SiO$_{2}$-covered 4H-SiC(1$\bar{1}$00), Si atom (bonded to 4 C at 1.87 to 1.93 Å; 1.0 Å into the 4H-SiC from the interface) in a stack by PBEsol ΔSCF on HSE06 geometries (remark: atoms' shifts narrowly missed their lab check; one small model of the interface; the frozen core made Si's shifts 12% too large in test molecules) → Si 2p core-level shift with respect to the mean binding energy in the 4H-SiC interior 0.05 eV, Si 2p BE shift excluding final-state screening, referenced to the mean line in the interior of the 4H-SiC -0.08 eV, final-state contribution to the Si 2p core-level shift relative to the mean line inside the 4H-SiC 0.13 eV
a-In–Ga–Zn–O with cation ratio In:Ga:Zn = 1:2:1, Ga atom (neighbours O at 1.82, 1.82, 1.85 and 1.90 Å; nearest metal Zn at 2.70 Å; 3.07 Å from the defect) at interstitial H (charge +1; as a hydroxyl; nearest metals Zn at 2.4 Å, Zn at 2.5 Å, Zn at 2.7 Å, Ga at 3.1 Å and Ga at 3.1 Å) by LAK on r2SCAN geometries (remark: such values missed their lab check; a learned potential made the glass) → quadrupole interaction constant C_Q of the ⁷¹Ga nucleus -19.0 MHz, EFG asymmetry parameter η 0.26
the reaction Al(CH3)3Cl* → Al(CH3)2Cl* + CH3* on Al-terminated θ-CuAl2(001) by RPBE//rev-vdW-DF2 (remark: this method puts whole depositions too far uphill) → energy change of the surface reaction, each species adsorbed on its own -0.48 eV
Br adsorbed on clean Pt(111), coverage 5.0 nm⁻², reaction HBr(g) → Br(surface) + 1/2 H2(g), 0.80 nm² cell by r2SCAN+rVV10 (remark: this method missed its lab check; r2SCAN+rVV10's magnetism here may be an artefact) → average ΔE of reaction over the coverage range from zero to the present coverage -1.11 eV
CNH$_{2}$* on Ni/Si-terminated NiSi(111) by rev-vdW-DF2 → adsorbate net charge from Bader charge analysis -1.68 e, adsorption-induced work function change at a coverage of one adsorbate per 1.16 nm² -0.60 eV, harmonic ν$_{max}$ of the adsorbate 3351 cm⁻¹
3C-SiC in F$\bar{4}$3m, No. 216, nearest-neighbor V$_{\mathrm{Si}}$–V$_{\mathrm{C}}$ pair, 3C polytype, charge +1, spin 3/2, about C3v symmetry, nucleus: Si with 3 C at 1.86 to 1.87 Å, 3.78 Å from the atom with the most spin, mean of 3 alike by PBEsol on HSE06 geometries (remark: a state with opposed spins is lower; not HSE06's ground state; the isotropic part lacks core polarization) → isotropic ²⁹Si hyperfine parameter A$_{iso}$ -2.21 MHz, anisotropic ²⁹Si hyperfine constant b (A∥ = a + 2b) -0.56 MHz
the reaction Al(CH3)3F* + TiF3* → Al(CH3)2F* + Ti(CH3)F3* on Al-terminated Al3Ti(110) by rev-vdW-DF2 → Al-C bond length in the transition state (breaking bond) 2.14 Å, forming C-Ti bond distance at the TS 3.66 Å, modulus of the imaginary harmonic frequency of the transition structure on a rigid slab 223 cm⁻¹, net charge on the adsorbate at the saddle point (Bader partitioning) -2.24 e, ZPVE correction to the forward barrier height -0.01 eV
(Sc + Sb)-doped rutile TiO$_{2}$ (8-f.u. cell, Ti sites substituted with 4 Sc and 4 Sb), lowest arrangement found, stress-free, space group Cmmm, the ideal rutile cell's axes a ≤ b by r2SCAN+rVV10 (remark: this method missed its lab check; undoped rutile TiO2 comes out much too soft) → soft phonon frequency for polarization along a 255 cm⁻¹, soft-mode wavenumber along b 255 cm⁻¹, soft-mode frequency along the c axis 399 cm⁻¹, fraction of the a-axis ionic permittivity due to the soft mode 0.41, soft-mode share of the b-axis lattice permittivity 0.41, soft-mode fraction of the ionic dielectric constant along c 0.95
Σ11 (332)/[1$\bar{1}$0] symmetrical tilt grain boundary in fcc aluminum by LAK + Landauer transport (remark: the same calculation in r2SCAN missed its lab check) → area-normalized resistance 0.380 fΩ m², average probability of electron reflection 34.1 %, Landauer–Büttiker conductance per unit area 0.8971 ×10¹⁵ S/m²
the gas-phase ion-pair formation e⁻ + S(O)H2 → S(O)H⁺ + H⁻ + e⁻ by B2GP-PLYP-D3(BJ)//ωB97X-D3(BJ) (remark: not checked against measurements) → thermodynamic energy threshold E$_{thr}$ at 0 K 11.80 eV
clean TiSi$_{2}$(001) with the C54 structure, (ethylcyclopentadienyl)(pyrrolyl)ruthenium adsorbed, 1.57 nm² cell by transition-state theory on rev-vdW-DF2//r2SCAN+rVV10 (remark: not checked against measurements; the adsorbed molecule has a nearly broken bond; the slab has a lower form) → Arrhenius E$_{des}$ for intact molecular desorption at 250 °C 4.11 eV, decadic logarithm of the molecular desorption rate constant in s⁻¹ at 150 °C -30.4, decadic logarithm of the molecular desorption rate constant in s⁻¹ at 250 °C -21.0, decadic logarithm of the molecular desorption rate constant in s⁻¹ at 350 °C -14.7, decadic logarithm of the molecular desorption rate constant in s⁻¹ at 450 °C -10.1
Ruddlesden-Popper phase Sr$_{3}$Ti$_{2}$O$_{7}$, (001) film at -0.5% biaxial strain, space group I4/mmm by GGA-PBEsol (remark: not checked against measurements) → frequency of the lowest optical mode at Γ in the 24-atom cell without LO-TO splitting 60 cm⁻¹, highest zone-centre optical phonon frequency in the 24-atom cell without LO-TO splitting 827 cm⁻¹
reaction Al(hfac)(CH3)* → Al(hfac)* + CH3* on Cu(111), hfac: hexafluoroacetylacetonate by harmonic transition-state theory on rev-vdW-DF2 (remark: this method missed its lab check on barriers) → base-10 logarithm of the forward reaction rate constant in s⁻¹ at 200 °C 2.8, base-10 logarithm of the forward reaction rate constant in s⁻¹ at 300 °C 4.4, base-10 logarithm of the forward reaction rate constant in s⁻¹ at 400 °C 5.6, log10 of the backward rate constant in site⁻¹ s⁻¹ at 300 °C and unit coverages 10.6
amorphous Ga-Zn-O with Ga:Zn = 1:1, Zn atom (bonded to 5 O; 3.05 Å from the defect) at an O vacancy holding one H (charge -1; as H on metal; the missing O was bonded to 2 Ga and 2 Zn; nearest metals Zn at 1.9 Å, Ga at 2.1 Å, Ga at 2.1 Å, Zn at 2.2 Å and Zn at 3.2 Å) by LAK on r2SCAN geometries (remark: such values missed their lab check; a learned potential made the glass; metals trap two of the electrons, and in HSE06 such forms are almost never as stable as charge +1) → QCC C_Q for Zn-67 -16.2 MHz
atomic O adsorbed on Ru(0001) precovered with 10.1 O per nm², 1.59 nm² cell by RPBE//rev-vdW-DF2 (remark: the same calculation in rev-vdW-DF2 missed its lab check on clean surfaces) → reaction energy of formation from gaseous H$_{2}$O and gaseous H$_{2}$ 0.60 eV
monoclinic HfO$_{2}$ in P2$_{1}$/c, No. 14, nearest-neighbor Ti$_{\mathrm{Hf}}$–Si$_{\mathrm{Hf}}$ pair, charge 0, C1 symmetry, local vibrational mode: the highest of 2, mainly a stretch of O-Si by r²SCAN (remark: its lab check passed, but had no case like this) → harmonic wavenumber 931 cm⁻¹, harmonic wavenumber for ²⁸Si → ³⁰Si isotopic substitution at the Si atom of the defect 926 cm⁻¹, ω$_{harm}$ (¹⁶O→¹⁸O, one O at 1.65 Å from defect Si) 893 cm⁻¹
subsurface interstitial O under the Al/Co-terminated CoAl(110) surface, the most weakly bound atom of an adsorbed layer of 10.3 O atoms/nm² (7 per cell), with the others left on the surface, most stable site 2.15 to 4.3 Å deep by rev-vdW-DF2 (remark: magnetic, but relaxed without spin) → greatest distance moved by a host atom under the combined influence of the cell's O atoms 1.06 Å, E$_{strain}$ of the host lattice (whole cell, due to all O atoms) 4.32 eV
reaction Ta(N(CH3)2)2* → Ta(CH3NCH2)(N(CH3)2)* + H* on Al-terminated Al3Ta(110) by harmonic transition-state theory on RPBE//rev-vdW-DF2 (remark: the barrier may be too low, as DFT didn't follow the whole path) → base-10 logarithm of the forward reaction rate constant in s⁻¹ at 200 °C 9.7, base-10 logarithm of the forward reaction rate constant in s⁻¹ at 300 °C 10.2, base-10 logarithm of the forward reaction rate constant in s⁻¹ at 400 °C 10.5, log10 of the backward rate constant in site⁻¹ s⁻¹ at 300 °C and unit coverages 9.6
formation of Si(s) and 2 H$_{2}$(g) from SiH$_{4}$(g) by r2SCAN+rVV10//rev-vdW-DF2 (remark: not checked against measurements) → ΔE$_{el}$ for the reaction -0.18 eV, reaction free energy at 200 °C with each gas at 1 bar -0.69 eV, reaction free energy at 300 °C with each gas at 1 bar -0.78 eV, reaction free energy at 400 °C with each gas at 1 bar -0.88 eV
α-quartz SiO$_{2}$, point defect Cu$_{\mathrm{Si}}$, charge -2, spin 1/2, about C2 symmetry, nucleus: Si with 4 O at 1.56 to 1.65 Å, 3.12 Å from the atom with the most spin, mean of 2 alike by DD-PBE0 on HSE06 geometries → net spin within the atom's Voronoi cell 0.002 electrons
NbP in I41md, free-standing 0.99 nm diameter [100] nanowire, 16 atoms per repeat, as Nb8P8 by r²SCAN (remark: magnetic here, unlike the bulk, perhaps spuriously) → N(E$_{F}$) 0.391 states/(eV atom)
AlN(10-10), with one OH on each top Al and one H on each top N, Cl atom (no bond to the surface; accepting an H bond from N, accepting 2 H bonds from O) of reacted HCl (split into Cl (with no bond to the surface) and H (on O)), coverage 1.08 per nm² by PBEsol ΔSCF on r2SCAN+rVV10 geometries (remark: not checked against measurements; the surface is metastable, as it has a lower form; other products may be lower) → Cl 2p3/2 binding energy minus that of Cl bonded to H in gaseous HCl -4.71 eV
thermal-mode ALD of CoSi$_{2}$, step 1 Co$_{2}$(CO)$_{8}$, step 2 SiH$_{4}$, step 3 H$_{2}$, on the Si-terminated CoSi$_{2}$(111) growth surface, doses: 10 Pa for 2 s then 100 Pa for 10 s then 100 Pa for 10 s, with 5 s purges by a mean-field microkinetic model on RPBE//rev-vdW-DF2 (worse than guessing on published processes) (remark: this model missed its lab check; growth from the precursor alone may be false; the model has no sink for the precursor's carbon, so any that stays limits growth; self-limited growth) → net GPC (Co, 300 °C) 0.52 atoms/nm², net GPC (Si, 300 °C) 1.0 atoms/nm²
amorphous InGaZnO$_{4}$, O atom (bonded to 2 In and 1 Ga; to 3 In and 1 Ga without the defect; 2.91 Å from the defect) at interstitial H (charge -1; as a hydroxyl; nearest metals Zn at 2.4 Å, Ga at 2.6 Å, In at 2.6 Å, In at 2.9 Å and Zn at 3.2 Å) by HSE06 on r2SCAN geometries (remark: such values missed their lab check; a learned potential made the glass; it may ionize in a larger cell; metals trap two of the electrons, and in HSE06 such forms are almost never as stable as charge +1; includes a lasting rearrangement of the glass) → C_Q(¹⁷O) 4.56 MHz
transition state for gas-phase oxidative addition of Si$_{2}$H$_{6}$ to Co(CO)$_{2}$(NO) to give Co(SiH$_{3}$)$_{2}$(CO)$_{2}$(NO), singlet path, step 2 of 2 by ωB97X-D3(BJ) (remark: spin-contaminated) → imaginary frequency ν‡ (absolute value) 89 cm⁻¹, length of the extra carbon-silicon bond connecting the two reaction partners 2.61 Å, Mayer bond order of the extra carbon–silicon bond connecting the two reactant fragments 0.19, N–Si bond length for the shorter additional bond between the two reactants 2.63 Å, Mayer BO (N-Si, shorter additional reactant–reactant bond) 0.20, r(N-Si) for the longer additional inter-reactant bond 2.91 Å
formation of SiF(NHSiH$_{3}$)$_{3}$ and NH$_{3}$ from HF and Si(NH$_{2}$)(NHSiH$_{3}$)$_{3}$ in aqueous solution, undissociated molecules at 1 mol/L in pure water, no explicit solvent by DLPNO-CCSD(T)/CBS//B3LYP-D4 plus ωB97M-V/SMD solvation (remark: checked against only a few measurements; the continuum hydrates HF too weakly) → reaction free energy at 25 °C -90.5 kJ/mol
gaseous Bi(OMe)3, name: trimethoxobismuth by ωB97M-V//ωB97X-D3(BJ) → proportion of Bi 6p character in the extra electron's orbital in the optimised anion structure 78 %, proportion of O 2p character in the extra electron's orbital in the optimised anion structure 18 %, root-mean-square orbital radius r$_{rms}$ of the excess electron (relaxed anion) 2.0 Å
monoclinic ZrO2 in P21/c, Mg on Zr's site, charge -2, no free-carrier scattering, 1e20 defects/cm³, averaged over directions by PBEsol (partly with r2SCAN force constants) + T-matrix and Boltzmann transport (remark: the same calculation in r2SCAN missed its lab check on dopants that give free carriers; the host's anharmonic force constants fit less well than usual) → κ$_{lat}$ at room temperature with the defects modeled as pure mass disorder 10.4 W/m-K
Pt2Al in Pnma, r2SCAN structure, axes b < a < c by r2SCAN + Boltzmann transport with a constant mean free path (remark: this method missed its lab check; the bands' parts of the mean Hall coefficient nearly cancel, so unequal scattering could change even its sign) → 295 K Hall concentration (unsigned, from the mean Hall coefficient) 5.81 ×10²² cm⁻³, Hall mobility per nanometre of carrier mean free path (T = 295 K) 0.686 cm² V⁻¹ s⁻¹
single gas-phase pair of neutral Ne and Br atoms, lowest electronic state found by scalar-relativistic r2SCAN → energy of the highest occupied orbital at an internuclear distance of 2.8 Å -7.69 eV
wurtzite ZnO with Na on 4.17% of the cation sites and Al on 4.17% of the cation sites, stress-free, one quasi-random Zn44Na2Al2O48 cell by r²SCAN (remark: not checked against measurements) → electromechanical coupling coefficient k_t² 7.9 %
alpha-Al2O3 in R-3c, interstitial N, charge -1, C1 symmetry by HSE06 at r2SCAN's lattice → nitrogen–oxygen bond distance in the defect center 1.469 Å